DFT (r2SCAN) predicts that Fe3CoPd4 [C2/m] has a magnetic moment per atom of 1.59 μB/atom.
DFT (PBEsol) gives Al5N3PAs [C222] a cell volume per atom of 14.1 Å³ per atom.
hybrid DFT (HSE06) predicts that Sn2SiSe3S [Cc] has a cell volume per atom of 29.5 Å³ per atom.
hybrid DFT (HSE06) predicts that Ir3Co [I4/mmm] (+2% strain along [001], no Poisson relaxation) has a D(E) averaged from about 0.2 eV below to about 0.2 eV above E_F of 0.561 states/eV per atom, a near-E_F spin polarization of -15.64 % and a highest spin magnetic moment among all atomic sites of 2.301 μB.
DFT (r2SCAN) predicts that In5AlP4As2 [P3m1] has a cell volume per atom of 25.7 Å³ per atom.
DFT (LDA) gives ordered Cd0.4Hg0.4Zn0.2Se [I-4m2] ([001] axis strained uniaxially by -1%) a calculated band-gap energy of 0.00 eV.
DFT (r2SCAN) gives ordered Hg0.5Zn0.5S0.75Te0.25 [R3m] (+0.5% isotropic strain within the (11-20) plane) an out-of-plane strain normal to (11-20) of -0.566 %.
HSE06+D3(BJ) predicts that InSbSe2Te [P3m1] has a formation energy of -0.41 eV atom⁻¹.
DFT (PBEsol) gives LiTlGeF6 [F-43m] a formation energy of -2.46 eV atom⁻¹.
MS1 gives B2 MnPd [Pm-3m] (-3% biaxial strain in the (111) plane, other dimensions held) (remark: not the ground state) a magnetic moment per atom of 2.27 μB/atom.
MACE-MPA-0 (machine-learned potential) predicts that Ti3Nb2Mo2 [C2/m] has a cell volume per atom of 16.9 Å³ per atom.
PBEsol+SOC gives MnCoAl2 [P4/mmm] (with the lattice vectors of MnCoZn2) a D(E) averaged from about 0.2 eV below to about 0.2 eV above E_F of 0.659 states/eV per atom, a highest spin magnetic moment among all atomic sites of 2.513 μB and a highest atom-resolved orbital moment m_L in absolute value of 0.031 μB.